HSE06 run on AgBa₂O₂I (R3̄m, #166) finished: calculated band gap = 3.9 eV
EAM (force field) run on AlFe₂Zr₂ (Immm, #71), +3% [100] uniaxial strain finished: lowest optical phonon at the zone centre (negative if imaginary) = 65.43 cm⁻¹